First-principles data

With GW (G0W0@HSE06), we obtain for ordered Mg0.2Zn0.8S (P3m1, no. 156) a calculated band gap of 4.2 eV. Calculations on Pt8 V1 (411) (I4/mmm, no. 139) with DFT-r2SCAN yield an electron work function of 5.3 eV.